First-principles data

## BaPtAl2 in Cmcm, (001) surface, 7.3 Å film
HSE results
vacuum work function: 3.29 eV

## SrLa2P in R3m, #160, (11-20) slab, 4.1 Å slab
GGA-PBEsol results
vacuum work function: 2.62 eV

## TiTaC2 in P4/mmm, #123, neutral C vacancy (next to 2 Ta and 4 Ti), vs. pure elements, 32 atoms/cell
PET-OMAD-S (machine-learned potential) results
E_form: 0.87 eV

## RhPt2Bi4 in C2/m, #12, neutral Bi-on-Rh antisite defect, vs. pure elements, 28 atoms/cell
r²SCAN results
E_form: 2.43 eV

## Rh5Pt in P4/mmm, #123, (110) slab, 3.8 Å slab
vdW-DF-cx results
vacuum work function: 5.16 eV

## MnFe3Co2 in Cmmm, (100) surface, 7.9 Å film
r2SCAN+rVV10 results
net spin moment: 2.63 μB per atom

## infinite-layer CaCuO2, substitutional Ta on the Ca site, 1 of 8 replaced
vdW-DF-cx results
DOS within ~0.4 eV of EF: 0.197 states/eV per atom

## ordered Ta0.5Nb1.5C in Pmn21, #31, (100) slab, 6.1 Å slab
r²SCAN results
surface energy σ: 3.36 J/m²

## DyNi2Si2 in I4/mmm, (100) surface, 3.9 Å film
PET-OMat-S (machine-learned potential) results
surface energy σ: 1.60 J/m²

## PdAuSn in I4mm, #107, (110) slab, 15.0 Å slab
HSE results
DOS within ~0.2 eV of EF: 0.270 states/eV per atom

## MgVI4, neutral I-on-vanadium antisite defect in a sheet, 36-atom host supercell
GGA-PBEsol results
vacuum work function: 4.92 eV

## Ti2Ru in I4/mmm, #139, (100) slab, 7.6 Å slab
GGA-PBEsol results
DOS within ~0.2 eV of EF: 1.045 states/eV per atom

## GeBiTe3 in P21/m, #11
r²SCAN results
remark: doubtful: it includes the strain energy of another functional's geometry
E_f: -0.09 eV/atom

## GaAl4N5 in Cm, neutral Al vacancy (site 3 of 4), 50-atom cell
r²SCAN results
average outward displacement of the defect's nearest neighbors: 0.214 angstrom
largest displacement magnitude among host-lattice atoms: 0.218 angstrom

## Y2NCl3 in Pbcn, Br substituting for Cl (3-fold site), 1 in 12
vdW-DF-cx results
theoretical largest eigenvalue gap in the neighborhood of the Fermi level: 3.587 eV
theoretical energy gap between occupied and unoccupied states: 3.587 eV

## Cs2Rb2OAt2 in I4/mmm, #139
DFT-LDA results
remark: doubtful: it includes the strain energy of another functional's geometry
E_f: -1.41 eV/atom